Calculated properties

We ran PBEsol on the (0001) surface of MgNi2Cu3 (R-3m) (18.8 Å film) and found that its electron work function is 4.25 eV.
We ran r2SCAN+rVV10 on the (10-10) surface of La3FeGa3Ge2 (P-62m) (12.3 Å film) and found that its electron work function is 2.94 eV.
We ran v2-sregTM on the (110) face of CsCl-type VTc (4.2 Å film) and found that its electron work function is 4.60 eV.
When the (11-20) face of N1 Sn1 Ti2 (#160) (6.1 Å film) is calculated with r2SCAN, the electron work function is 3.75 eV.
We ran r2SCAN on the (110) face of Al1 Cu1 Ir1 Ru1 (#99) (6.1 Å film) and found that its electron work function is 4.91 eV.
When the (110) face of Cu1 Mg2 Sc2 (#139) (6.9 Å film) is calculated with r2SCAN, the electron work function is 3.45 eV.
We ran PBEsol on the (11-20) face of Au1 C2 Cu1 V4 (#187) (4.3 Å film) and found that its electron work function is 4.37 eV.
When a S atom occupying a Te lattice site (STe) (next to 1 Ge and 2 Sb) in a sheet of Ge1 Sb1 Te3 (4.17% S) is calculated with r2SCAN+SOC (remark: doubtful), the electron work function is 5.05 eV.